| Formula | Symmetry | Method | Result |
|---|---|---|---|
| Li2BiPuO6 | R-3 | DFT-r2SCAN | E(VB) − E(VB−1) in the spin channel of the valence-band maximum 0.03 eV |
| CuIn3As2Se2 | P-4m2, #115 | DFT-HSE06 | calculated band gap E_g 0.47 eV |